First-principles data

Compound & Space group & System & experimental value & Functional & B$_0$ [GPa] \\
\hline
AlIn$_5$As$_6$ & P$\bar{3}$1m & - & - & DFT (PBEsol) & 72 \\
CdZn4Te5 & R3m & - & - & PET-OMAD-S (machine-learned potential) & 46 \\
Mg$_3$BN$_3$ & P4/mmm & - & - & MACE-MPA-0 (machine-learned potential) & 92 \\
Co$_4$GaAl$_2$Sn & Pmmm & - & - & PET-OMat-S (machine-learned potential) & 156 \\
TiV3C2P2 & P3m1 & - & - & HSE06 hybrid DFT & 244 \\
zinc-blende ZnTe & - & at 4 GPa & ZnTe (cubic ZnS type, F-43m) at ambient pressure: bulk modulus 51 GPa (mean cation polyhedral modulus, equals crystal's by symmetry) & AFQMC & 65 \\
Ca$_4$La$_3$YZn$_4$ & Cm & - & - & SevenNet-0 (machine-learned potential) & 33 \\
In$_2$B$_2$As$_3$Sb & Cm & - & - & DFT (PBEsol) & 65 \\